Crystal, Symmetry, Functional, "Λ at κ_cum/κL = 0.5 (r2SCAN phonon BTE, 300 K) [nm]", Four-phonon scattering fraction for heat-carrying modes at 300 K from the Boltzmann transport equation with r2SCAN [%]
orthorhombic Mo1 S2 Te2 W1, Pmn21, r2SCAN+rVV10, 74.4, 3.0